First-principles data

Task: estimate the rev-vdW-DF2//r²SCAN+rVV10 result for the reaction Ru(acac)3 → Ru(acac)2* + acac* (Ru(acac)3 = tris(acetylacetonato)ruthenium) at a full inhibitor layer of (dimethylamino)trimethylsilane (bound by SiMe3(NMe2) → SiC5H14N* + ½ H2; 1.9 per nm²), less one molecule per cell, on bare Ru(0001) slab (lateral cell area: 1.57 nm²) (remark: not checked against measurements).
Answer: transition-state energy (relative to the separated reactants) -0.29 eV, activation barrier (from the adsorbed state) 0.45 eV, shift of the transition-state energy by the inhibitor (inhibited less uninhibited surface, each at its best site) 2.83 eV and reaction energy (from the separated reactants to the adsorbed products) -1.66 eV